| crystal | symmetry | case | functional | remark | result |
|---|---|---|---|---|---|
| Fe2Co3Pt | Cmmm | +1.6% biaxial strain in the (100) plane | PBEsol | doubtful | strain energy per atom 7.762 meV atom⁻¹ |
| C4 Si3 Ti1 | #115 | uniaxial [001] strain of +1.2% | MACE-MPA-0 (machine-learned potential) | - | strain energy per atom 0.960 meV atom⁻¹; stress along the uniaxial loading direction (positive for tension) 2.303 GPa |
| GeSi5 | C2/m | +2% uniaxial strain along [010], other dimensions held | Tersoff (force field) | - | strain energy per atom 4.402 meV atom⁻¹; stress along the uniaxial loading direction (positive for tension) 3.417 GPa |
| ordered Ga$_{0.75}$Al$_{0.25}$N | #6 | biaxially strained by -1% in the (001) plane | SevenNet-l3i5 (machine-learned potential) | - | strain energy per atom 2.537 meV atom⁻¹; mean in-plane stress σ$_∥$ (positive = tensile) -3.583 GPa |
| NaCuO | I4/mmm | -1.5% biaxial strain in the (100) plane | SevenNet-l3i5 (machine-learned potential) | - | strain energy per atom 1.580 meV atom⁻¹; mean in-plane stress σ$_∥$ (positive = tensile) -1.106 GPa |
| Mo2N | I41/amd | +2% biaxial strain in the (110) plane | PET-OMat-S (machine-learned potential) | - | strain energy per atom 12.46 meV atom⁻¹; mean in-plane stress σ$_∥$ (positive = tensile) 8.206 GPa |
| As2 Ca1 Pd2 | #139 | biaxially strained by +3% in the (001) plane | SevenNet-l3i5 (machine-learned potential) | - | strain energy per atom 6.757 meV atom⁻¹; mean in-plane stress σ$_∥$ (positive = tensile) 1.775 GPa |
| S2 W1 | #194 | biaxially strained by +3.6% in the (0001) plane | GFN1-xTB (tight binding) | - | strain energy per atom 30.73 meV atom⁻¹; mean in-plane stress σ$_∥$ (positive = tensile) 7.569 GPa |
| SrPbCrNbO6 | F-43m | -2.25% biaxial strain in the (001) plane | PET-OMat-S (machine-learned potential) | - | strain energy per atom 14.29 meV atom⁻¹; mean in-plane stress σ$_∥$ (positive = tensile) -8.257 GPa |
| B2 CoAl | - | uniaxial [111] strain of +4.5% | EAM (force field) | - | strain energy per atom 18.10 meV atom⁻¹; stress along the uniaxial loading direction (positive for tension) 10.92 GPa |
| C | #227 | biaxially strained by -1% in the (001) plane | PBE+D3(BJ) | - | strain energy per atom 4.254 meV atom⁻¹; mean in-plane stress σ$_∥$ (positive = tensile) -12.11 GPa |
| Cr2 Fe2 Ti1 Zr1 | #38 | -3% (010) biaxial strain, out-of-plane dimension fixed | PET-OMat-S (machine-learned potential) | - | strain energy per atom 29.32 meV atom⁻¹; mean in-plane stress σ$_∥$ (positive = tensile) -12.78 GPa |
| FeGeSi | Ima2 | +1.8% shear strain between [001] and [100] | PET-OMat-S (machine-learned potential) | - | strain energy per atom 0.833 meV atom⁻¹; shearing stress (τ) 1.062 GPa |
| Ba1 Hf1 O6 Pb1 Zr1 | #47 | [010] axis strained by +2%, remaining dimensions unchanged | r2SCAN | - | strain energy per atom 5.165 meV atom⁻¹; stress along the uniaxial loading direction (positive for tension) 5.609 GPa |
| O6 Si2 Zr1 | #21 | [100] axis strained by +2%, remaining dimensions unchanged | PET-OMAD-S (machine-learned potential) | - | strain energy per atom 2.808 meV atom⁻¹; stress along the uniaxial loading direction (positive for tension) 2.639 GPa |
| HfPtSi | Pnma | +3% uniaxial strain along [001] | PET-OMat-S+D3(BJ) (machine-learned potential) | - | strain energy per atom 12.11 meV atom⁻¹; stress along the uniaxial loading direction (positive for tension) 7.980 GPa |
| zinc-blende BN | - | uniaxial [111] strain of -1.5% | PBEsol | - | strain energy per atom 4.564 meV atom⁻¹; stress along the uniaxial loading direction (positive for tension) -15.43 GPa |
| cubic BaSnO3 | Pm-3m | -1.5% uniaxial strain along [001] | PBE+SOC | - | strain energy per atom 2.475 meV atom⁻¹; stress along the uniaxial loading direction (positive for tension) -3.523 GPa |
| Br4 Zr1 | #13 | +3% (001) biaxial strain, out-of-plane dimension fixed | rev-vdW-DF2 | - | strain energy per atom 3.304 meV atom⁻¹; mean in-plane stress σ$_∥$ (positive = tensile) 0.541 GPa |
| ordered W$_{0.25}$Mo$_{0.75}$ | #10 | biaxially strained by -0.75% in the (001) plane | EAM (force field) | - | strain energy per atom 2.709 meV atom⁻¹; mean in-plane stress σ$_∥$ (positive = tensile) -3.694 GPa |
| Ca1 O6 Sr1 Ta2 | #44 | -3.6% (001) biaxial strain, out-of-plane dimension fixed | PET-OMAD-S (machine-learned potential) | - | strain energy per atom 39.71 meV atom⁻¹; mean in-plane stress σ$_∥$ (positive = tensile) -15.14 GPa |
| Ge5Si | Imm2 | +0.5% biaxial strain in the (001) plane | SevenNet-0 (machine-learned potential) | - | strain energy per atom 0.294 meV atom⁻¹; mean in-plane stress σ$_∥$ (positive = tensile) 0.399 GPa |
| Hf2 O8 Ti1 V1 | #8 | biaxially strained by +2.4% in the (001) plane | PBEsol | doubtful | strain energy per atom 11.41 meV atom⁻¹ |
| N7 Ti1 Zr6 | #166 | biaxially strained by +1% in the (0001) plane | PET-OMat-S (machine-learned potential) | - | strain energy per atom 2.880 meV atom⁻¹; mean in-plane stress σ$_∥$ (positive = tensile) 3.878 GPa |